Simulation summary

RPBE on r2SCAN geometries gives Ti on Cu's site in amorphous Cu50Ta50 (mean over sites) (remark: not checked against measurements; a learned potential made the glass; only 1 site gave a value; sites were chosen for an easy hop of the host's atom) an attractive interaction energy with a neighbouring Cu vacancy (negative if repulsive) of -0.16 eV.